Computed values

compound & symmetry & case & method & remark & theoretical energy band gap [eV] & observed \\
\hline
Zn3Al2S6 & R3 & - & HSE06 & - & 3.7 & - \\
CdAlSbSe & Pca21 & - & r2SCAN+rVV10 & - & 1.5 & - \\
TmCo2Si2 (thulium cobalt silicide) & I4/mmm & - & r2SCAN & 4f levels left out & 0.0 & - \\
Ni5Si2 (nickel silicide) & Cccm & - & r2SCAN & - & 0.0 & - \\
B3 AlSb & - & start: r²SCAN & GW (G₀W₀@r2SCAN) & - & 2.0 & band gap = 1.6 eV (zincblende, 0 K) \\
Ba3Ca2Si2N6 & C2/c & - & HSE06 & - & 2.7 & - \\
Hf4TaC5 (hafnium tantalum carbide) & R-3m & - & r2SCAN & - & 0.0 & - \\
CdBeS2 (cadmium beryllium sulfide) & I-42d & - & HSE06 & - & 3.5 & - \\
ZnIn2SnAs4 (zinc indium tin arsenide) & I-42m & - & HSE06 & - & 0.6 & - \\
La-Gd compound LaGd3 & P63/mmc & - & r2SCAN & - & 0.0 & - \\
AlSiTe3 & P-31m & - & HSE06 & - & 1.9 & - \\
Ge2TeSe & R-3m & - & HSE06 & - & 0.5 & - \\
RbPtAs (rubidium platinum arsenide) & P21/c & - & r2SCAN & - & 0.0 & - \\
Mg2ZnSeS2 & Cmc21 & - & an optimally tuned hybrid with spin-orbit coupling & - & 4.8 & - \\
Rb-In compound RbIn4 & I4/mmm & - & r2SCAN+rVV10 & - & 0.0 & - \\
Ag8BiGa7Te8S8 & P1 & - & HSEsol & - & 1.6 & - \\
Ca3Zr2O7 (calcium zirconium oxide) & Cmc21 & - & an optimally tuned hybrid with spin-orbit coupling & - & 6.5 & - \\
Na2Sn2Se3 & I213 & - & HSE06 & - & 1.4 & - \\
Sr3PbI8 (strontium lead iodide) & P-1 & - & HSE06 & - & 3.8 & - \\
In10Ge2O19 & Cmc21 & - & HSE06 & - & 2.4 & - \\
MoSi2-type FeAl2 & I4/mmm & - & r2SCAN & - & 0.0 & - \\
InGeO3 & P-31m & - & G0W0 with spin-orbit coupling & - & 3.5 & - \\
Ni2SiP & Pbca & - & r2SCAN & - & 0.0 & - \\
FeNb4V3Se20 (iron niobium vanadium selenide) & Pm & - & r2SCAN+rVV10 & - & 0.0 & - \\
Ba2NbVO6 (barium niobium vanadium oxide) & I4/mmm & - & HSE06 & - & 1.8 & - \\
Ag2MgSiSe4 & I-4 & - & r2SCAN+rVV10 & - & 1.6 & - \\
LiAlZrO4 (lithium aluminum zirconium oxide) & Imma & - & DD-r2SCANH with spin-orbit coupling & - & 7.0 & - \\
Ca12Bi7ScGe12O48 & R-3 & - & r2SCANh & - & 4.0 & - \\
TlAl16Sb15O48 & R3 & - & HSE06 & - & 2.5 & - \\
GeSiSe3 & C2/m & - & HSE06+D3 & - & 1.5 & - \\
UFe2Si2 (uranium iron silicide) & I4/mmm & - & r2SCAN & - & 0.0 & band gap = 0 eV (ThCr2Si2 type, a metal, no gap) \\
Na2AgP (sodium silver phosphide) & Cmcm & - & HSE06 & - & 1.3 & - \\